First-principles data

## HfPtSi (Pnma), (110) surface, 5.0 Å film
DFT-PBEsol results
work function: 4.42 eV

## Ti5C2N3 (I4/mmm)
DFT-r2SCAN results
remark: doubtful: it includes the strain energy of another functional's geometry
energy of formation: -1.61 eV/atom